First-principles data

Task: estimate the LDA result for monoclinic InVO4 [No. 12].
Answer: computed largest gap near E_F 3.002 eV and computed energy gap between occupied and unoccupied states 3.002 eV

Task: estimate the r2SCAN+D3(BJ)-ATM result for Ti substituting for Zr in Hf2ZrRhAu2Al3 [No. 38] (1 in 4).
Answer: D(E) averaged from about 0.4 eV below to about 0.4 eV above E_F 0.476 states/eV per atom

Q: What does HSE06 give for ZrPtZnIn(110) [No. 216] (9.3 Å film) (remark: doubtful: it includes the strain energy of another functional's geometry)?
A: The E_surf is 1.04 J/m2.

Q: What does HSE06 give for ZrV3C4(11-20) [No. 166] (6.0 Å film)?
A: The D(E) averaged from about 0.2 eV below to about 0.2 eV above E_F is 0.325 states/eV per atom.

Q: What does PBEsol give for a neutral Au-site vacancy in BaAuZn2Ga [No. 107] (25-atom cell, from the pure elements)?
A: The defect formation energy is 1.71 eV.

Q: What does r2SCAN+SOC give for Pd substituting for Rh (next to 4 Mg and 4 Y) in MgY2Rh3 [P-3m1] (1 in 18) (remark: doubtful: it includes the strain energy of another functional's geometry)?
A: The ΔE_sub is -0.23 eV.

Task: estimate the r2SCAN result for Si substituting for Al in Ti2IrPtCu2Al2 [No. 115] (1 in 8).
Answer: ΔE_sub 0.59 eV

Q: What does HSE06 give for Ga substituting for Pt in PtPd3Al3Si [No. 146] (1 in 4)?
A: The D(E) averaged from about 0.4 eV below to about 0.4 eV above E_F is 0.211 states/eV per atom.

Task: estimate the HSE06 result for Mo2C(010) [No. 58] (7.8 Å film).
Answer: D(E) averaged from about 0.2 eV below to about 0.2 eV above E_F 0.622 states/eV per atom

Task: estimate the r2SCAN+SOC result for the (100) surface of HfPt7 [I4/mmm] (9.9 Å film).
Answer: D(E) averaged from about 0.2 eV below to about 0.2 eV above E_F 0.855 states/eV per atom

Task: estimate the vdW-DF3-opt2 result for Pd2Te(001) [No. 139] (8.2 Å film).
Answer: vacuum work function 4.71 eV

Task: estimate the HSE06 result for a neutral As-site vacancy (site 3 of 4) in In7GaP2As6 [No. 25] (32-atom cell) (remark: doubtful).
Answer: total spin moment m_s of the cell 0.000 μ_B and maximum local spin moment 0.000 μ_B

Q: What does r2SCAN give for SnHfGe2O7 [C2]?
A: The heat of formation is -2.21 eV/atom.

Q: What does HSE06 give for YTaO4(110) [No. 31] (9.7 Å film) (remark: doubtful: the cells may differ in a second way, such as a distortion that only some of them made, so their differences needn't come from the stated change)?
A: The VBM depth below vacuum is 6.67 eV.

Q: What does PBEsol give for L12 Fe3Ni(111) [No. 221] (4.0 Å film)?
A: The E_surf is 2.51 J/m2.

Q: What does r2SCAN give for MgFe4Sn6(100) [No. 121] (9.8 Å film)?
A: The mean nearest-neighbour (NN) spacing is 2.571 angstrom, the z_max − z_min of the slab's atomic positions is 9.066 angstrom and the shortest interatomic distance is 2.293 angstrom.

Q: What does PBEsol give for Sc4ZrRh(110) [No. 12] (12.6 Å film)?
A: The E_surf is 1.61 J/m2.

Task: estimate the r2SCAN+SOC result for a neutral N-site vacancy (next to 4 W) in TiWN2 [No. 156] (32-atom cell, from the pure elements).
Answer: defect formation energy 1.28 eV

Q: What does r2SCAN give for B6PAs3Sb2 [No. 156]?
A: The a is 3.472 angstrom and the lattice parameter c is 17.01 angstrom.

Task: estimate the r2SCAN result for a (101) slab of TaAu (about 8 Å thick ({221} on the underlying cubic axes), with Cu for the outermost Au).
Answer: D(E) averaged from about 0.2 eV below to about 0.2 eV above E_F 0.581 states/eV per atom

Q: What does HSE06 give for CaLa2Pt2(100) [No. 127] (4.0 Å film) (remark: doubtful: it includes the strain energy of another functional's geometry)?
A: The E_surf is 0.92 J/m2.

Task: estimate the PBEsol result for Zr2MoCu(110) [No. 123] (9.4 Å film).
Answer: E_surf 2.02 J/m2

Task: estimate the r2SCAN result for the (010) surface of Co2Ge3 [C2/c] (4.9 Å film).
Answer: D(E) averaged from about 0.2 eV below to about 0.2 eV above E_F 0.512 states/eV per atom

Q: What does r2SCAN give for AgCu3(001) [No. 74] (14.8 Å film)?
A: The mean nearest-neighbour (NN) spacing is 2.541 angstrom, the z_max − z_min of the slab's atomic positions is 13.06 angstrom and the shortest interatomic distance is 2.469 angstrom.

Task: estimate the SOGGA result for neutral O at an interstitial site in MnAu2Al [No. 194] (32-atom cell).
Answer: D(E) averaged from about 0.4 eV below to about 0.4 eV above E_F 0.344 states/eV per atom, spin polarization near E_F -8.45 % and maximum local spin moment 4.009 μ_B

Q: What does HSE06 give for Au2HgSiSTe2Se [No. 8]?
A: The computed VBM–CBM gap is 0.87 eV.

Q: What does GAM give for Zn substituting for Mg (site 2 of 3) in Ba2Mg4GaSn3 [No. 21] (1 in 12) (remark: doubtful: it includes the strain energy of another functional's geometry)?
A: The ΔE_sub is 0.18 eV.

Task: estimate the PBEsol result for Rb2WF4Cl2(010) [No. 12] (9.2 Å film).
Answer: D(E) averaged from about 0.2 eV below to about 0.2 eV above E_F 1.206 states/eV per atom

Q: What does N12 give for Ta2NbRu3GeSi2 [Amm2]?
A: The D(E) averaged from about 0.4 eV below to about 0.4 eV above E_F is 0.678 states/eV per atom.

Q: What does HSEsol give for La3Pt2NiZnSn2 [No. 38]?
A: The computed VBM–CBM gap is 0.00 eV.

Q: What does r2SCAN give for UFeSi [Pnma]?
A: The D(E) averaged from about 0.4 eV below to about 0.4 eV above E_F is 1.433 states/eV per atom.

Task: estimate the LDA result for Cu substituting for Ir in Mg4IrZn [No. 140] (1 in 8) (remark: doubtful: it includes the strain energy of another functional's geometry).
Answer: ΔE_sub 1.20 eV